First-principles data

With r²SCAN, we obtain for W on Ti's site in TiSi2 (Fddd) (remark: not checked against measurements) a solution energy of W relative to bulk W and bulk Ti of 0.54 eV.
Calculations on B bound to the Cu vacancy in tetragonal Al2Cu (I4/mcm) (B next to 2 Cu and 8 Al, including the vacancy's formation, B taken from α-rhombohedral B, removed Cu referred to the pure element) with r²SCAN+rVV10 on rescaled r²SCAN geometries (remark: not checked against measurements) yield a solution energy without ZPE correction of 1.58 eV.
With PBEsol on r²SCAN geometries, we obtain for In interstitial in a-SiOCN with 11% H (charge +1, Fermi level at mid-gap, mean over cells' lowest sites) (remark: not checked against measurements; the glass is a bond-switching model) an insertion energy relative to bulk In of 0.98 eV and an E_sol (ref. free In atom) of -1.74 eV.
Calculations on Li(Ta) in cubic CTa (Fm-3m) (rich limits set by the pure elements or spontaneous vacancies, ignoring other compounds) with PBEsol on r²SCAN geometries (remark: not checked against measurements; may not be converged with the cell's size) yield a Li impurity formation energy in the Ta-rich limit, referenced to bulk Li of 0.89 eV and a Li impurity formation energy in the C-rich limit, referenced to bulk Li of 0.46 eV.
With RPBE on r²SCAN geometries, we obtain for W(Si) in orthorhombic NiSi (Pnma) (remark: not checked against measurements) a solution energy of W relative to bulk W and bulk Si of 3.05 eV.
With PBEsol on r²SCAN geometries, we obtain for Na(Si) in tetragonal MoSi2 (I4/mmm) (rich limits set by the pure elements or spontaneous vacancies, ignoring other compounds) (remark: not checked against measurements; may not be converged with the cell's size) a Na impurity formation energy in the Mo-rich limit, referenced to bulk Na of 2.72 eV and a Na impurity formation energy in the Si-rich limit, referenced to bulk Na of 3.63 eV.
Calculations on an excess Ni atom in non-crystalline CaMgSi2O6 (charge 0, mean over cells' lowest sites) with PBEsol on r²SCAN geometries (remark: not checked against measurements; a learned potential made the glass) yield an insertion energy relative to bulk Ni of 2.22 eV and an E_sol (ref. free Ni atom) of -3.24 eV.
Calculations on Pt(i) in tetragonal AlN2Ti (I41/amd) (an ordered alloy) with PBEsol on r²SCAN geometries (remark: not checked against measurements) yield an E_sol(Pt) vs. bulk Pt of 9.42 eV.
With HSE06 on r²SCAN geometries, we obtain for an extra Ru atom in hydrogenated amorphous silicon carbide (SiC:H) with 42% H (charge -1, Fermi level at mid-gap, mean over cells' lowest sites) (remark: not checked against measurements; the glass is a bond-switching model) an E_sol (ref. free Ru atom) of -3.76 eV.
Calculations on one CO2 molecule in SiO2 (amorphous, ordinary density, from bond switching) (at one cell's lowest site, centred 2.97 Å from the nearest atom of the undisturbed glass, closest contact C to O 2.98 Å) with r²SCAN+rVV10 (remark: not checked against measurements; the glass is a bond-switching model) yield a gas insertion energy E_ins (w.r.t. the free gas, negative for binding) of -0.49 eV and a ZPE correction to the solution energy of 0.02 eV.
With PBEsol on r²SCAN geometries, we obtain for an excess Ir atom in non-crystalline SiO2 (charge -1, Fermi level at mid-gap, mean over cells' lowest sites) (remark: not checked against measurements; a learned potential made the glass) an insertion energy relative to bulk Ir of 5.97 eV and an E_sol (ref. free Ir atom) of -2.40 eV.
Calculations on an extra Ru atom in amorphous Al2SiO5 (charge +3, Fermi level at mid-gap, mean over cells' lowest sites) with HSE06 on r²SCAN geometries (remark: not checked against measurements; a learned potential made the glass) yield an E_sol (ref. free Ru atom) of -0.59 eV.
With r²SCAN+rVV10, we obtain for one H2O molecule in HfAl2O5 in non-crystalline form (at one cell's lowest site, centred 2.1 Å from the nearest atom of the undisturbed glass, closest contact H to O 1.38 Å) (remark: not checked against measurements; a learned potential made the glass; bonds of the glass change; for the intact gas, which may also react with the glass) a gas insertion energy E_ins (w.r.t. the free gas, negative for binding) of -0.47 eV and a ZPE correction to the solution energy of 0.12 eV.
Calculations on Au(Hf) in cubic HfN (Fm-3m) (rich limits set by the pure elements or spontaneous vacancies, ignoring other compounds) with r²SCAN (remark: not checked against measurements) yield an Au impurity formation energy in the Hf-rich limit, referenced to bulk Au of 5.42 eV and an Au impurity formation energy in the N-rich limit, referenced to bulk Au of 4.54 eV.
Calculations on an extra Na atom in amorphous SiO2 of low density (charge 0, mean over cells' lowest sites) with PBEsol on r²SCAN geometries (remark: not checked against measurements; the glass is a bond-switching model; charge or spin leaves the guest in some cells) yield an insertion energy relative to bulk Na of 0.75 eV and an E_sol (ref. free Na atom) of -0.41 eV.
With PBEsol on rescaled r²SCAN geometries, we obtain for F bound to the Ta vacancy in hexagonal NTa (P-62m) (the lowest of the inequivalent Ta sites, F next to 3 Ta and 6 N, including the vacancy's formation, F taken from F2 gas, removed Ta referred to the pure element) (remark: not checked against measurements) a solution energy without ZPE correction of 0.61 eV and an impurity solution energy after r2SCAN zero-point correction of 0.67 eV.
With r²SCAN, we obtain for Ru(i) in tetragonal N2TaTi (I41/amd) (an ordered alloy) (remark: not checked against measurements) an E_sol(Ru) vs. bulk Ru of 7.70 eV.
With r²SCAN+rVV10, we obtain for one Xe atom in BPSG dielectric containing three boron and two phosphorus atoms per 14 silicon atoms (represented by Si28B6P4O75) (at one cell's lowest site, centred 2.95 Å from the nearest atom of the undisturbed glass, closest contact Xe to O 3.18 Å) (remark: not checked against measurements; the glass is a bond-switching model) a gas insertion energy E_ins (w.r.t. the free gas, negative for binding) of -0.16 eV and a ZPE correction to the solution energy of 0.01 eV.
With HSE06 on r²SCAN geometries, we obtain for an interstitial K in OSG (SiCOH) (a quarter of bridging linkages CH2) (charge +1, Fermi level at mid-gap, mean over cells' lowest sites) (remark: not checked against measurements; the glass is a bond-switching model) an E_sol (ref. free K atom) of -2.40 eV.
Calculations on Ge(Al) in cubic Al3Sc (Pm-3m) with optB86b-vdW on r²SCAN geometries (remark: not checked against measurements) yield a solution energy of Ge relative to bulk Ge and bulk Al of 0.22 eV.
With r²SCAN, we obtain for an excess Mo atom in non-crystalline HfAl2O5 (charge +4, Fermi level at mid-gap, mean over cells' lowest sites) (remark: not checked against measurements; a learned potential made the glass; the glass settled further in some cells) an insertion energy relative to bulk Mo of 2.86 eV and an E_sol (ref. free Mo atom) of -2.76 eV.
Calculations on Pt(N) in cubic NTi (Fm-3m) (rich limits set by the pure elements or spontaneous vacancies, ignoring other compounds) with PBEsol on r²SCAN geometries (remark: not checked against measurements) yield a Pt impurity formation energy in the Ti-rich limit, referenced to bulk Pt of 4.33 eV and a Pt impurity formation energy in the N-rich limit, referenced to bulk Pt of 6.87 eV.
With HSE06 on r²SCAN geometries, we obtain for an interstitial Ge solute atom in organically modified silicate glass (SiCOH) with two methyl groups to every three Si (charge +2, Fermi level at mid-gap, mean over cells' lowest sites) (remark: not checked against measurements; the glass is a bond-switching model) an E_sol (ref. free Ge atom) of 0.54 eV.
Calculations on one H2 molecule in amorphous Al2O3 (at one cell's lowest site, centred 2.56 Å from the nearest atom of the undisturbed glass, closest contact H to O 2.28 Å) with rev-vdW-DF2 on r²SCAN+rVV10 geometries (remark: not checked against measurements; a learned potential made the glass) yield a gas insertion energy E_ins (w.r.t. the free gas, negative for binding) of 0.15 eV.